DFT results

bixbyite Sc$_{2}$O$_{3}$, diffusion of interstitial C, net charge +4 / RPA+ on HSE06's orbitals (remark: this method missed its lab check) / migration energy barrier for 3D percolation: 1.94 eV
Ir1 La1 O3(010) surface (No. 62), half a plane of Ir termination above O, from the bulk band edges / r2SCAN meta-GGA / IP: 5.4 eV
B4 O12 Pr1 Sc3(10$\bar{2}$) surface (No. 15), half a plane of B$_{4}$O$_{12}$ termination above PrSc$_{3}$, from the bulk band edges / r2SCAN meta-GGA (remark: 4f levels left out) / electron affinity: 2.7 eV
O12 Ru1 Y6 (No. 148) / r2SCAN meta-GGA / E above hull: 14 meV atom⁻¹ / atomization energy per atom: 6.70 eV atom⁻¹ / calculated density: 5.38 g/cm^3
pectolite (NaCa$_{2}$Si$_{3}$O$_{8}$(OH)), Si interstitial, under the most favorable growth conditions for the defect / r2SCAN with HSE06 band edges / energy of formation for net charge -2 with the electron chemical potential at the VBM: 21.16 eV
Nb1 Rh1 (No. 123), neutral Rh-site vacancy, Rh-rich limit / r2SCAN meta-GGA / formation energy without structural relaxation: 3.25 eV / total moment difference (final − initial): 0.0 μB
Pt1 Zn5 Zr1(001) surface (No. 123), half a plane of Pt termination above 2 Zn / r2SCAN meta-GGA / outward relaxation of surface Pt atoms relative to the slab center: -0.43 Å
ordered Mg$_{0.75}$Hg$_{0.25}$S(110) surface (No. 31), HgS termination above MgS / r2SCAN meta-GGA / direction-averaged surface stress (tensile positive): -0.1 N/m
Ga2 Ge1 Se1 (No. 122), Ga-site vacancy, under the most favorable growth conditions for the defect / r2SCAN with HSE06 band edges / defect formation enthalpy with the Fermi energy at midgap: 1.94 eV
B1 F7 Sn2(100) surface (No. 62), 2 F termination above SnB, F, 2 F, F and F, from the bulk band edges / r2SCAN+rVV10 / IP: 7.3 eV
beta-Si$_{3}$N$_{4}$, Si-site Pd / r2SCAN with HSE06 band edges / ZPL energy for hole capture by the -2 charge state: 2.93 eV / Franck-Condon shift d$_{FC}$ for capture of a hole by a center of charge -2: 0.81 eV / mean phonon energy ħω for hole capture at q = -2: 72 meV / classical barrier height E$_{b}$ for nonradiative h⁺ capture at q = -2: 1.39 eV / PL band maximum ħω_max for radiative capture of a VBM hole in charge state -2: 2.12 eV / emission FWHM at 300 K for hole capture in charge state -2: 0.61 eV
Lu2O2(O2) (C2/m), Cl on O's site, site 4i at 0.4 0 0.55, in equilibrium with the phases into which the crystal would decompose / r2SCAN with HSE06 band edges / defect formation enthalpy with the Fermi energy at midgap: 4.23 eV